DFT results

We ran DFT-PBEsol on Mn segregant at the N-terminated Ir(111)/TiN(111) coincidence interface (one solute per 1.02 nm² of interface, lattice-matched at 16:13 surface cells with a 13.9° twist, mismatch strain of 0.8% and 0.8% taken up by TiN) (remark: not checked against measurements; an idealized interface, with no sites tried inside the TiN) and found that its minimum segregation energy over all sites, relative to a substitutional site in bulk Ir (negative if bound) is -1.02 eV.